Computed values

Pb15HgO16 (Cm)
functional: HSE06+D3
theoretical band gap: 2.6 eV

Si2Te (Pmmn)
functional: HSE06
theoretical band gap: 0.0 eV

Ca₂ZnAsN (P4/mmm)
functional: HSE06
theoretical band gap: 0.0 eV

rubidium tin tribromide (RbSnBr₃) (Pnma)
functional: HSE06
theoretical band gap: 3.4 eV

Mg₂Al₂Po₅ (P-3m1)
functional: HSE06
theoretical band gap: 0.2 eV

Li2MgZrO4 (I-4m2)
functional: an optimally tuned hybrid with spin-orbit coupling
theoretical band gap: 5.8 eV

zinc hafnium nitride (ZnHfN₂) (P3m1)
functional: DD-RSH-CAM with spin-orbit coupling
theoretical band gap: 3.6 eV

radium cadmium oxide (RaCd₁₅O₁₆) (Im-3m)
functional: HSE06
theoretical band gap: 0.7 eV

Cu₈In₇AlSe₈S₈ (C2)
functional: r²SCANh
theoretical band gap: 1.1 eV

silver copper tin telluride (AgCuSnTe₃) (Cc)
functional: HSE06
theoretical band gap: 0.3 eV

strontium cadmium zinc selenide (SrCd₁₅Zn₁₆Se₃₂) (I-4m2)
functional: HSEsol
theoretical band gap: 1.8 eV

magnesium zirconium oxide (Mg₂ZrO₄) (C2/m)
functional: HSE06
theoretical band gap: 5.6 eV

2H-silver gallate
functional: r²SCAN
theoretical band gap: 1.1 eV
measured: AgGaO2 (α, delafossite, R-3m): band gap 2.38 eV

FeIrBr6 (P-31c)
functional: HSE06
theoretical band gap: 1.9 eV

yttrium hypocarbide (Y₂C) (R-3m)
functional: LDA
theoretical band gap: 0.0 eV
measured: band gap 0 eV (metallic, no gap)

copper aluminum titanium oxide (Cu₈Al₇TiO₁₆) (R-3m)
functional: B3LYP
theoretical band gap: 2.5 eV